First-principles data

[GLLB-SC] cadmium magnesium zinc sulfide (Cd2MgZn3S6) in #6: directional harmonic mean hole mass ⟨1/m_h*⟩⁻¹ = 0.579 m0
[AM05] InPbI3 in Cmcm: directional harmonic mean hole mass ⟨1/m_h*⟩⁻¹ = 1.212 m0, G_VRH = 5.17 GPa, E_VRH = 14.32 GPa, VRH Poisson's ratio = 0.385, polycrystalline P-wave velocity = 2.174 km/s
[DFT (r2SCAN)] barium magnesium sulfide (Ba2MgS3) in #164: directional harmonic mean hole mass ⟨1/m_h*⟩⁻¹ = 0.587 m0, G_VRH = 20.43 GPa, E_VRH = 54.17 GPa, elastic constant C11 = 67.98 GPa, elastic constant C12 = 45.09 GPa
[vdW-DF3-opt1] scandium tungsten nitride (ScWN3) in #161 (remark: doubtful): directional harmonic mean hole mass ⟨1/m_h*⟩⁻¹ = 0.822 m0
[AM05] CaGe2O5 in #2: directional harmonic mean hole mass ⟨1/m_h*⟩⁻¹ = 2.671 m0
[r2SCAN+rVV10] Sn5Se2I6 in #12 (remark: doubtful): directional harmonic mean hole mass ⟨1/m_h*⟩⁻¹ = 0.928 m0
[DFT-PBEsol] B2Al3P5 in #160: directional harmonic mean hole mass ⟨1/m_h*⟩⁻¹ = 0.347 m0
[DFT (LDA)] ordered Ba0.5Ca0.5HfO3 in #225, in the BaSrHf2O6 lattice (remark: doubtful): directional harmonic mean hole mass ⟨1/m_h*⟩⁻¹ = 1.209 m0
[DFT-PBEsol] calcium copper selenide (CaCu2Se2) in #164, in the CaCu2S2 lattice: directional harmonic mean hole mass ⟨1/m_h*⟩⁻¹ = 0.267 m0
[vdW-DF-cx] W4SeTe7 in Pm: directional harmonic mean hole mass ⟨1/m_h*⟩⁻¹ = 1.278 m0
[TASK] B6As5Sb in #6: directional harmonic mean hole mass ⟨1/m_h*⟩⁻¹ = 0.201 m0
[r2SCAN+D3(BJ)] B2ClBr5 in Pm (remark: doubtful): directional harmonic mean hole mass ⟨1/m_h*⟩⁻¹ = 2.309 m0